Computed values

Zn2CdCu3Te6 (P3m1, trigonal) | DFT-HSE06 (remark: doubtful: it includes the strain energy of another functional's geometry) | E_form -0.27 eV per atom
CuHf (Pmma, orthorhombic) | DFT-r2SCAN | E_form -0.08 eV per atom
B5N3PAs (Imm2) | DFT-PBEsol | E_form -0.39 eV per atom
CoAsS (Pmn21, orthorhombic) | DFT-r2SCAN | E_form -0.51 eV per atom
ZnTi4C2S (P-6m2, hexagonal) | DFT-HSE06 | E_form -1.04 eV per atom
AlGaHgTe3Se (P1, triclinic) | PBEsol+D3(BJ) | E_form -0.35 eV per atom
NiSnTe2 (R-3m) | DFT-PBEsol | E_form -0.15 eV per atom
MnCa2O3 (Immm, orthorhombic) | DFT-r2SCAN | E_form -2.75 eV per atom
Cs2NaGaCl6 (Fm-3m) | DFT-HSE06 (remark: doubtful: it includes the strain energy of another functional's geometry) | E_form -1.74 eV per atom
AgRh2Sc (P4/mmm, tetragonal) | DFT (LDA) | E_form -0.46 eV per atom
LuSc2N (R-3m) | DFT-PBEsol | E_form -0.98 eV per atom
Si3Ge3N8 (Cc) | GAM (remark: doubtful: it includes the strain energy of another functional's geometry) | E_form -0.38 eV per atom
GaCsTe2 (C2, monoclinic) | DFT-r2SCAN | E_form -0.86 eV per atom
CsRb2KAu2Bi2 (Pm) | AM05 (remark: doubtful: it includes the strain energy of another functional's geometry) | E_form -0.36 eV per atom
ZnCsSb (P63/mmc, hexagonal) | DFT-HSE06 | E_form -0.47 eV per atom
ZnTi4 (I4/mmm, tetragonal) | r2SCAN+D3(BJ)-ATM | E_form -0.08 eV per atom
InYNa2I6 (R3, rhombohedral) | r2SCAN+rVV10+SOC | E_form -1.54 eV per atom
CdRbSbBr6 (P312, trigonal) | PET-OMat-S+D3(BJ) (machine-learned potential) | E_form -1.21 eV per atom
Rh4ZrMg3 (P4/mmm, tetragonal) | MACE-MPA-0 (machine-learned potential) | E_form -0.69 eV per atom
TaHf3C2N2 (Cmmm, orthorhombic) | mBEEF (remark: doubtful: it includes the strain energy of another functional's geometry) | E_form -1.29 eV per atom
BaPtSn3 (I4mm) | mBEEF | E_form -0.78 eV per atom
MgOCl (C2/m, monoclinic) | r2SCAN+D3(BJ) | E_form -1.96 eV per atom
SnIrRuMg (F-43m, cubic) | DFT-PBEsol | E_form -0.27 eV per atom
InAlMn (Imma, orthorhombic) | DFT-HSE06 (remark: not the ground state) | E_form 0.09 eV per atom
ZnAuHfMg (F-43m, cubic) | DFT-r2SCAN | E_form -0.40 eV per atom
ordered In0.4Ga0.4Al0.2As0.4Sb0.6 (Cm, monoclinic) | MACE-MPA-0+D3(BJ) (machine-learned potential) | E_form -0.14 eV per atom
CaGe2Ir2 (I4/mmm) | r2SCAN-L | E_form -0.49 eV per atom
NaLuTe2 (R-3m) | DFT-r2SCAN | E_form -1.51 eV per atom
Cu3As (P6322, hexagonal) | DFT (LDA) | E_form 0.21 eV per atom [lab value: Cu3As (phase not stated): formation enthalpy -11.715 kJ/mol, or -0.030354 eV/atom (298.15 K)]
ordered Ti0.75Hf0.25 (P63/mmc, hexagonal) | DFT-HSE06 | E_form 0.03 eV per atom
Na3VO4 (P-43m) | vdW-DF | E_form -2.46 eV per atom [lab value: Na3VO4 (phase not stated): formation enthalpy -1768 kJ/mol (298 K)]
Zr3Li (P63/mmc, hexagonal) | DFT-r2SCAN | E_form 0.27 eV per atom